DFT results

Crystal, Symmetry, Method, DOS near E_F (about ±0.4 eV) [states/eV per atom]
Y3Zn2Ga intermetallic, #12, SOGGA11, 0.725